Calculated properties

PtNiTe₂ [P3̄m1, #164], neutral Pt antisite on the Ni site, 36 atoms/cell | GGA-PBE | DOS near E_F (about ±0.4 eV): 0.625 states/eV per atom
2H-TaS2 [P63/mmc], sheet, 2 layers | PBE+D3(BJ) | DOS near E_F (about ±0.2 eV): 0.748 states/eV per atom
Zr2AlN [P63/mmc], neutral Al vacancy, 32-atom cell, from the pure elements | revPBE (remark: doubtful: it includes the strain energy of another functional's geometry) | energy of formation: 3.0 eV
Sc₂AlN₃ [I4/mmm, #139], (110) surface plane, 6.6 Å thin film | r²SCANh | calculated band gap E_g: 2.0 eV
Ge₃N₄ [I4̄3d, #220], substitutional C on the N site, 1 out of 16 | GGA-PBE | total magnetic moment per cell: 1 μB | max. atomic spin moment m_s: 0.365 μB
SiC [P6̄m2, #187], atomically thin sheet, 2L | r²SCAN+rVV10 (remark: doubtful) | ionization potential (IP): 5.0 eV [experimental value: SiC (phase not stated): ionisation energy 6.5 eV (approximate value)]
ordered Cd₀.₅Hg₀.₅Se [P3m1, #156], (112̄0) surface plane, 6.6 Å thin film | GGA-PBE | ionization potential (IP): 5.7 eV
monoclinic Li₂SO₄, (100) surface plane, 8.1 Å thin film | LDA (remark: doubtful: it includes the strain energy of another functional's geometry) | surface energy per unit area: 0.4 J/m2
hexagonal Y₂O₂S [P3̄m1, #164] | MACE-MPA-0 (machine-learned potential) | atomic volume: 17 A^3/atom
WP [P6̄m2, #187], neutral W-site vacancy, 36-atom supercell, P-rich conditions | PET-MAD-S 1.6 (machine-learned potential) | energy of formation: -0.5 eV
TiRe, (010)-oriented slab, parent-cubic {110} orientation, thickness of about 9 Å, with replacement of the outermost titanium by hafnium | GGA-PBE | mean distance to the closest neighbouring atom: 2.651 Å | distance between the outermost atomic planes: 7.466 Å | distance from a substituent to the closest unsubstituted atom of the slab: 2.704 Å
BeCdZnSe₃ [P3m1, #156], (112̄0) surface plane, 5.9 Å thin film | r²SCAN | surface energy per unit area: 0.3 J/m2
AgCuAl₃ [P3m1, #156], (112̄0) surface plane, 8.4 Å thin film | r²SCAN | calculated band gap E_g: 0.0 eV
In [R3̄m, #166] | r²SCAN | DOS near E_F (about ±0.4 eV): 0.404 states/eV per atom
CoNiAl2 [P21] | GGA-PBE | DOS near E_F (about ±0.2 eV): 0.762 states/eV per atom
MoCoSi [F4̄3m, #216], (110) surface plane, 9.8 Å thin film | GGA-PBE | magnetic moment per atom: 0.0 Bohr magnetons per atom